Simulation summary

Ta2Mo3 (Fmmm) was studied in r²SCAN (remark: doubtful: it includes the strain energy of another functional's geometry), where its formation energy equals -0.1 eV per atom.

Within PBE+D3(BJ), 1T-HfSe2 (P-3m1) is found to have a formation energy of -1.3 eV per atom.

Within PBE+D3(BJ), In9AlGa2Te3Se9 (P31m) is found to have a formation energy of -0.4 eV per atom.

A two-dimensional crystal of TaSn2S3Se3 (Cm) (1L) was studied in PBE+D3(BJ), where its formation energy equals -0.5 eV per atom.